[PBEsol + Landauer transport] Mn on the Ni site at the Σ3 (111)[1-10] symmetric tilt grain boundary of CsCl-type NiAl, solute concentration per unit boundary area: 3.52 nm⁻² (remark: the same calculation in r2SCAN missed its lab check on pure metals' clean boundaries; what a magnetic solute adds depends strongly on the functional; may not be converged): spin-up specific resistance = 1.58 fΩ m², spin-down specific resistance = 3.20 fΩ m²
[r2SCAN on r2SCAN+rVV10 geometries] amorphous InGaZnO4 with 6.9 OH groups/nm², Cl atom (bonded to Zn, and to Zn of the surface) of intact adsorbed ZnCl2, adsorbed at a surface density of 0.86 × 10¹⁴ per cm² (remark: one small patch, and a learned potential made the glass; the surface is metastable, as it has a lower form; a bond of the surface opens): ground-state Bader charge of Cl = -0.62 e, Q_Bader of Cl (final state, incl. core-hole charge) = 0.06 e, increase in the adsorbate's Bader electron population with the core hole (an overestimate of the charge transfer) = 0.26
[DFT-r2SCAN] Cu (Fm-3m), free-standing 3.92 nm thick (111) film, 19 atomic layers, 300 K, current along [10-1], by projection on atomic spheres: fraction of the ballistic conductance carried by layer 7 from the top = 5.3 %, fraction of the ballistic conductance carried by layer 8 from the top = 5.3 %, fraction of the ballistic conductance carried by layer 9 from the top = 5.3 %, fraction of the ballistic conductance carried by layer 10 from the top = 5.2 %
[ωB97M-V/SMD//B3LYP-D4] first transition state in the aqueous cleavage of the Si-N bond of Si(NHSiH3)2F-NHSiH3 (a cluster model of silicon nitride) by F⁻, 3 further explicit waters, etchant at 1 mol/L, associative path; at this point: Si-O forms and H transfer: Si–N(leaving group) Wiberg bond index = 0.77, IAO net charge q(Si) of the central atom = 1.81 e, IAO charge q(N) of the leaving atom = -1.19 e, bond order (Wiberg) of the nascent Si–O bond = 0.15
[HSE06 on r2SCAN+rVV10 geometries] polar orthorhombic (Pca21) Hf0.5Zr0.5O2 with Sn on 18.8% of the cation sites, zero stress, single Hf13Zr13Sn6O64 SQS, homogeneous polarization switching via the tetragonal phase (remark: not checked against measurements): switching barrier E_b = 46.8 meV per formula unit
[r2SCAN+rVV10] O-doped zinc-blende Al0.67Sc0.33N with 12.5% anion substitution and compensating cation vacancies on 4.17% of cation sites, zero stress, one Al30Sc16N42O6 special quasirandom structure (SQS): volume per cation = 23.01 Å^3
[ωB97M-V//ωB97X-D3(BJ)] the gas-phase dissociative ionization e⁻ + Si(nPr)Cl → Si(nPr) + Cl⁺ + 2 e⁻ (remark: not checked against measurements): thermochemical threshold E_th(0 K) = 17.62 eV
[RPBE] the Σ9 (221)[1-10] symmetric tilt grain boundary in L12 Al3Sc (remark: not checked against measurements): work of separation = 1.73 J/m^2
[rev-vdW-DF2//r2SCAN+rVV10] amorphous SiO2 with 4.1 OH/nm², reaction Ru(tmm)(CO)3 → Ru(tmm)(CO)2* + CO (Ru(tmm)(CO)3 = tricarbonyl(trimethylenemethane)ruthenium) at a full inhibitor layer of butanoic acid (bound by nPrCOOH + OH* → C4H7O2* + H2O; 3.4 per nm²), less one molecule per cell,, supercell area of 1.45 nm² (remark: not checked against measurements; one patch of a glass that a learned potential made; the slab has a lower form): adsorbed-product state energy with respect to the isolated reactants = 0.94 eV, overall energy change of reaction from isolated reactants to isolated products = 1.06 eV
[DD-PBE0 on HSE06 geometries] 4H-CSi, oxygen interstitial adjacent to boron replacing silicon, 4H polytype, charge 0, spin 1/2, on the hexagonal site of Si, about C1 symmetry, nucleus: C with 3 Si at 1.82 to 1.86 Å, with the most spin: ¹³C Fermi contact term a = 81.2 MHz, anisotropic ¹³C HFC A_aniso (A∥ = A_iso + 2A_aniso) = 61.9 MHz, spin-up minus spin-down electron count in the atom's Voronoi cell = 0.658 electrons
[DFT-r2SCAN] YAG (Y3Al5O12) (Ia-3d), Ru on Y's site: Ru–O nearest-neighbour bond length for charge -2 = 2.10 angstrom, Ru displacement from the ideal lattice site, charge state -2 = 0.94 angstrom, Ru–O nearest-neighbour bond length for charge -3 = 2.14 angstrom, Ru displacement from the ideal lattice site, charge state -3 = 1.03 angstrom
[r2SCAN-D4//ωB97X-D3(BJ)] gaseous Co(NH2NH)Cp: energy of the quartet relative to the doublet = 51.2 kJ/mol
[HSE06//r2SCAN+rVV10] a rearranged form of amorphous Al2O3 with F, after replacing 5.4 O per nm² by 2 F each, 1.11 nm² cell (remark: a rebuilt layer, which a real surface needn't reach; one patch of a glass that a learned potential made): HOMO level of the slab's upper half relative to vacuum = -9.40 eV, LUMO energy of the top half of the slab with respect to the vacuum level = -2.77 eV
[B3LYP-D4/C-PCM with 12 explicit outer waters] [MnF2(H2O)4](aq), oct., spin mult. 6: average manganese–fluorine bond length = 2.115 angstrom, mean Mn–O(H2O) bond length = 2.253 angstrom, number of hydrogen bonds donated to outer-sphere water molecules = 7, number of H-bonds accepted from outer-shell waters = 6
[ωB97X-D3(BJ)] gaseous SiBr(NMe2)⁺, doublet, cation of: bromo(dimethylamido)silicon: ZPE correction = 2.324 eV
[DFT-PBEsol] interfacial O at coincident Cu(111)/3C-SiC(-1-1-1) (C-terminated), one impurity atom per 0.72 nm², near-coincidence match of 13:9 surface cells, in-plane rotation 13.9°, misfit accommodated by straining SiC -1.4% and -1.4% (remark: not checked against measurements; an idealized interface, with no sites tried inside the SiC): min E_seg vs. interstitial solute in bulk Cu (E_seg < 0: segregation favored) = -1.13 eV